Task: estimate the r2SCAN result for CsKAuP (Ama2, #40) (on the lattice of RbKAuP) (remark: doubtful).
Answer: low-frequency dielectric constant 12

Q: What does PBEsol give for Mg2CdZnO4 (P-4m2, #115) (-0.5% uniaxial strain along [001])?
A: The low-frequency dielectric constant is 8.

Q: What does r2SCAN+D3(BJ) give for Ag3VS2Se2 (Cmm2, #35) (remark: doubtful)?
A: The low-frequency dielectric constant is 6.

Q: What does PBEsol give for In3GaTeS3 (Pm) (remark: doubtful)?
A: The low-frequency dielectric constant is 25.

Q: What does r2SCAN give for Bi6WO12 (R-3)?
A: The low-frequency dielectric constant is 51.

Task: estimate the r2SCAN result for Mg2LiGaS4 (I-42m, #121).
Answer: low-frequency dielectric constant 7

Q: What does PBEsol give for Li5AuO2Te (P4/mmm, #123) (remark: doubtful)?
A: The low-frequency dielectric constant is 12.

Q: What does PBEsol give for NbSbP2O10 (P4mm, #99) (+1.6% biaxial strain in the (001) plane, other dimensions held) (remark: doubtful)?
A: The low-frequency dielectric constant is 13.